Calculated properties

Calculations on CsKPdC2 (P41212) with r²SCAN yield a volume of 26.6 Å³ per atom.
Calculations on RbMoBr4 (P21/c) (temperature: 300) with Boltzmann equation in r2SCAN yield a mean width of the phonons, as a share of their frequency, in r2SCAN at 300 K of 6.9 % and a share of the lattice thermal conductivity that is tunnelling between modes in r2SCAN at 300 K of 48 %.
With PBEsol, we obtain for the (10-10) face of TiNiSb2 (No. 164) (no spin) a surface energy of 1.19 J/m².
With r2SCAN+rVV10, we obtain for the (010) face of Zr2Co2SnTe (No. 26) a work function of 3.34 eV.
With r²SCAN, we obtain for Hf3Ti (P-6m2) a bulk modulus of 105 GPa.
Calculations on LiCa3Mg5P5S (P3m1) with r²SCAN yield a computed Kane energy of the transition across the least direct gap of 0.06 eV.
Calculations on PtGaIrSiS2 (No. 4) (gap: HSE06, wavelength: 230, thickness: 500) with r²SCAN yield a computed Kane energy of the transition across the least direct gap of 1.03 eV.
Calculations on delafossite copper(I) aluminate (No. 166) (temperature: 300, grain: 20) with r2SCAN+U yield a lattice thermal conductivity along c at 300 K by the Boltzmann equation in r2SCAN+U of 69.67 W/(m K). Experimentally, it has a thermal conductivity of 3.5 W/(m K) (delafossite, 298 K, bulk material).
With r²SCAN, we obtain for Zr2TiO6 (No. 14) a formation energy of -3.56 eV per atom.
With r²SCAN, we obtain for Ac3Os (No. 70) a computed band gap of 0.00 eV.
With HSE06, we obtain for B4AsP3 (Pmn21) a formation energy of -0.38 eV per atom.
With r2SCAN's bands fitted to HSE06's (with spin-orbit coupling), we obtain for LaCo4Sn3Sb9 (No. 146) (temperature: 300, bands: hse06, doping: 19) a band gap of the bands used, in HSE06 with spin-orbit coupling, negative for an overlap of 0.39 eV.
Calculations on gallium orthovanadate (No. 2) with r2SCAN+U yield an electronic permittivity of 3.89, a lowest optical vibration of 76 cm⁻¹, a highest vibration at Γ, with the longitudinal shift of 1062 cm⁻¹, a largest principal refractive index of 1.99 and a largest principal Born charge of V of 4.19 e.
With r2SCAN, with independent particles, we obtain for Y2Ir3Cu (No. 166) a film's extinction coefficient k at 193 nm of 2.04, a film's refractive index n at 193 nm of 1.70 and a thickness for an optical density of 3 at 193 nm of 53 nm.
With HSE06, we obtain for Al4Si3O12 (No. 51) a computed band gap of 6.13 eV.
Calculations on BeO (P42/mnm) with r²SCAN yield a bulk modulus of 213 GPa. In the lab, BeO (P63mc) shows a bulk modulus of 214 GPa (ultrasonics).
With r²SCAN, we obtain for In6MoO12 (R-3) a bulk modulus of 181 GPa.
With Boltzmann equation in r2SCAN+rVV10, we obtain for VS3 (P21/m) a share of the lattice thermal conductivity that is tunnelling between modes at 300 K by the Boltzmann equation in r2SCAN of 2.00 % and a mean width of the phonons, as a share of their frequency, at 300 K by the Boltzmann equation in r2SCAN of 2.00 %.
With Boltzmann equation in PET-MAD, on a structure that the potential relaxed and DFT didn't, we obtain for Zn4W4Mo3N14 (P-6m2) (temperature: 300) a mean lattice thermal conductivity at 300 K by the Boltzmann equation in a learned potential of 27.56 W/(m K), a mean lattice thermal conductivity with one isotope of each element at 300 K by the Boltzmann equation in a learned potential of 34.04 W/(m K), a mean width of the phonons, as a share of their frequency, at 300 K by the Boltzmann equation in a learned potential of 0.63 %, a share of the lattice thermal conductivity that is tunnelling between modes at 300 K by the Boltzmann equation in a learned potential of 1.09 %, a share of the heat-carrying phonons' scattering that is by four-phonon collisions at 300 K by the Boltzmann equation in a learned potential of 11.6 % and a free path beyond which half of the heat is carried at 300 K by the Boltzmann equation in a learned potential of 35.3 nm.
With r2SCAN+U, we obtain for CsV2O5 (No. 14) a bulk modulus of 28 GPa.
Calculations on ScTaN2 (No. 194) with r²SCAN yield a density of 9.84 g/cm³, an energy above competing phases of -77 meV/atom, a cohesive energy of 7.23 eV/atom and a states at Fermi level of 0.01 per eV per atom.
With r²SCAN, we obtain for Cs2NaNi3RhTe6 (No. 166) a bulk modulus of 33 GPa.
Calculations on Sr2HfNbO6 (No. 14) with r2SCAN+rVV10 yield a volume of 13.3 Å³ per atom.
With r2SCAN+U with independent particles and r2SCAN+U's gap, we obtain for Ta2V4O9 (No. 15) a spread of the onset of absorption between polarisations of 0.08 eV, an electronic permittivity by independent particles of 7.69, an absorption coefficient at 589 nm of 30.43 per μm and a limiting solar efficiency of a film 50 nm thick of 19.1 %.